Computed values

formula  symmetry  case  functional  remark  result
beta-Si3N4  P63/m  B on Si's site next to Mg on Si's site, in its lowest form at each charge  DD-r2SCAN  the pair may not be bound; not checked against measurements  trace of the relaxation volume tensor for q = -3, EF at the VBM 4.0 Å³; relaxation volume for q = -3, EF at the CBM -2.8 Å³; slope of defect formation energy vs. (001) biaxial tensile strain, charge state -3, Fermi level at VBM -64 meV/%; strain sensitivity of the defect formation energy under [100] uniaxial tensile stress, signed minimum over orientations (q = -3, Fermi level at VBM) -72 meV/%; strain coefficient of the formation energy (tension positive) for uniaxial loading along [100] with free lateral relaxation, most positive over orientations, charge -3, Fermi level at EV 21 meV/%
Hf1 O4 Si1  I41/amd, no. 141  interstitial ruthenium atom (Ru_{i}), ground-state configuration along the migration path  r²SCAN  not checked against measurements  trace of the relaxation volume tensor for q = +2, EF at the VBM 9.6 Å³; relaxation volume for q = +2, EF at the CBM 17.6 Å³
baddeleyite-type HfO2  -  missing oxygen atom neighboring barium at the hafnium position (VO–BaHf), ground-state structure at each charge state q  HSE  not checked against measurements  trace of the relaxation volume tensor for q = -1, EF at the VBM 11.0 Å³; relaxation volume for q = -1, EF at the CBM 10.9 Å³
zinc-blende GaP  F-43m  Mg on Ga's site next to a vacancy of Ga, in its lowest form at each charge  r²SCAN  the pair may not be bound; not checked against measurements  trace of the relaxation volume tensor for q = -3, EF at the VBM -6.1 Å³; relaxation volume for q = -3, EF at the CBM 3.0 Å³; min. slope of formation energy vs. (001) biaxial tensile strain across orientational variants of the defect, q = -3, EF = VBM 9 meV/%; max. slope of formation energy vs. (001) biaxial tensile strain across orientational variants of the defect, q = -3, EF = VBM 97 meV/%; strain sensitivity of the defect formation energy under [110] uniaxial tensile stress, signed minimum over orientations (q = -3, Fermi level at VBM) -3 meV/%; strain coefficient of the formation energy (tension positive) for uniaxial loading along [110] with free lateral relaxation, most positive over orientations, charge -3, Fermi level at EV 101 meV/%